First-principles data

Compound & Symmetry & Case & Method & Remark & Surface energy [J/m²] & expt. \\
\hline
CaMnZn₂ & P4/nmm & (100) slab, 8.1 Å thin film & LDA & doubtful: it includes the strain energy of another functional's geometry & 0.29 & - \\
MgCd2SeTe2 & P3m1 & (11-20) surface, 6.7 Å film & PBEsol+D3 & doubtful: it includes the strain energy of another functional's geometry & 0.53 & - \\
InGaPAs & Cm & (010) slab, 10.3 Å thin film & PBE & - & 0.43 & - \\
Tl₂VCS & P6̄m2 & (112̄0) slab, 3.5 Å thin film & SevenNet-l3i5 (machine-learned potential) & - & 0.65 & - \\
SrCaSTe & R3m & (11-20) surface, 8.8 Å film & PW91 & doubtful: it includes the strain energy of another functional's geometry & 0.68 & - \\
Na₂Bi₂S₃Te & Cm & (010) slab, 4.2 Å thin film & PBE & - & 0.20 & - \\
HgTe & F-43m & (110) surface, 11.5 Å film & PBEsol & - & 0.19 & - \\
Cd & I4/mmm & (001) slab, 10.1 Å thin film & LDA & doubtful: it includes the strain energy of another functional's geometry & 1.12 & Cd (phase not stated): mean surface energy = 0.675 J/m² (563 to 573 K) \\